First-principles data

formula & symmetry & case & method & remark & specific surface energy [J/m^2] \\
\hline
cubic MgPd$_2$Ga & No. 225 & (110)-oriented surface, 8.7 Å thick & BLYP & doubtful: it includes the strain energy of another functional's geometry & 0.6 \\